Simulation summary

| formula | space group | theory | remark | result |
|---|---|---|---|---|
| ordered In₀.₅Ga₀.₅S₀.₇₅Se₀.₂₅ | P3m1 | PBEsol+D3(BJ) | without LO-TO splitting | highest Γ-point phonon frequency 336 cm-1 |
| MoRu₂Ni | P4/mmm | PBEsol+SOC | - | density of states within about 0.2 eV of the Fermi energy 0.703 states/eV per atom |
| Lu₂AsBi | R3̄m | MACE-MPA-0 (machine-learned potential) | without LO-TO splitting | highest Γ-point phonon frequency 170 cm-1 |
| Ga5BAs6 | Pmm2 | r²SCAN+D3(BJ)-ATM | - | ΔEf -0.32 eV/atom |